Calculated properties

formula	space group	theory	Bader volume averaged over Ag sites [Å^3]	Bader volume averaged over Sb sites [Å^3]	Bader volume averaged over Te sites [Å^3]	Bader volume averaged over O sites [Å^3]
AgSbTeO6	No. 163	DFT (r2SCAN)	19.1	9.3	8.8	14.5